{"compound": "Cs₂O₆PaU", "space_group": "Fm-3m, no. 225", "method": "r2SCAN+U", "cell volume per atom [Å³/atom]": 17.1}